At the optB88-vdW level, InSe (R3m) (remark: doubtful: it includes the strain energy of another functional's geometry) shows an E$_{form}$ of -0.50 eV per atom. In the lab, it shows a formation enthalpy of -118 kJ/mol (rhombohedral, 298 K).
At the DFT-PBEsol level, ZrTa$_4$C$_5$ (C2/m) shows an E$_{form}$ of -0.76 eV per atom.
At the PET-MAD-S 1.6 (machine-learned potential) level, ordered W$_{0.5}$Mo$_{0.5}$STe (Pm) (remark: doubtful: it includes the strain energy of another functional's geometry) shows an E$_{form}$ of -0.57 eV per atom.
At the DFT-PBE level, RhPt (P4/mmm) shows an E$_{form}$ of -0.02 eV per atom.
According to DFT-r2SCAN, NiCuSb$_2$ (P$\bar{3}$m1) has an E$_{form}$ of -0.14 eV per atom.
At the DFT-PBEsol level, Ga$_2$B$_4$N$_3$P$_3$ (Cm) shows an E$_{form}$ of -0.18 eV per atom.
At the DFT-PBEsol level, ordered Hf$_{0.5}$Ti$_{0.5}$C (C2/m) shows an E$_{form}$ of -0.92 eV per atom.
At the PBE+D3(BJ) level, a 2D sheet of WSSe (Cm) (number of layers: 1) shows an E$_{form}$ of -0.64 eV per atom.
At the DFT (LDA) level, Sr4ZrSn3O12 (P4/m) (remark: doubtful: it includes the strain energy of another functional's geometry) shows an E$_{form}$ of -2.91 eV per atom.
According to DFT (LDA), VCo$_3$ (I4/mmm) (remark: doubtful: it includes the strain energy of another functional's geometry) has an E$_{form}$ of -0.20 eV per atom.
According to PET-MAD-S 1.6+D3(BJ) (machine-learned potential), ordered Ga$_{0.25}$Al$_{0.75}$P$_{0.75}$As$_{0.25}$ (R3m) has an E$_{form}$ of -0.63 eV per atom.
According to DFT-r2SCAN, rock-salt ZrN (remark: doubtful: it includes the strain energy of another functional's geometry) has an E$_{form}$ of -1.98 eV per atom. As measured, it has a formation enthalpy of -368.4 kJ/mol (298 K).
At the MACE-MPA-0 (machine-learned potential) level, InGa$_2$B$_2$P$_5$ (I$\bar{4}$m2) shows an E$_{form}$ of -0.12 eV per atom.
According to SevenNet-l3i5 (machine-learned potential), In4PAs3 (Amm2) has an E$_{form}$ of -0.24 eV per atom.
At the DFT-PBEsol level, Al₄GaInN₆ (Cm) shows an E$_{form}$ of -1.08 eV per atom.
According to rVV10, Ti3Ta3Al2C4 (P3m1) (remark: doubtful: it includes the strain energy of another functional's geometry) has an E$_{form}$ of -0.69 eV per atom.